Simulation summary

DFT-r2SCAN gives Sc2GeO5 (C2/c) a hole mass 2° off the c-axis of 2.8 m_0, an effective mass of holes in the b direction of 28 m_0 and a hole effective mass at 2 degrees from the direction perpendicular to the bc plane of 29 m_0.
DFT-r2SCAN gives Ba3Au2Al4 (C2/m) a 400–700 nm absorption cross section per volume of a sphere in water in the small-particle limit of 23 μm²/μm³ and a 700–1350 nm absorption cross section per volume of a sphere in water in the small-particle limit of 7.1 μm²/μm³.
DFT-r2SCAN gives Nb2Co3Pt2 (C2/m) an average Bader charge of Nb of 1.35 e, an average Bader charge of Co of -0.20 e and an average Bader charge of Pt of -1.05 e.
DFT-r2SCAN predicts that CeEuF6 (Amm2) has a μ0M of 0.77 T and a spin polarization ratio at the Fermi level of 100 %.